DFT results

| formula | symmetry | case | theory | conduction band minimum below the vacuum level [eV] |
|---|---|---|---|---|
| Li4BaAs2(10-11) surface | R-3m, No. 166 | 11.4 Å film | mBEEF | 1.75 |
| Ag2SnTe3(010) surface | Fdd2, No. 43 | 13.5 Å film | HISS | 4.65 |
| TlGeSbBr6(11-20) surface | P312, No. 149 | 7.1 Å film | N12 | 3.47 |
| tin arsenide (SnAs) | R3m, No. 160 | 2D slab, 2 layers | HSE06+D3(BJ) | 4.19 |